Simulation summary

[r2SCAN+rVV10] In₂Te₃S₂ (Cmc2₁): magnetization M = 0.0 μB per atom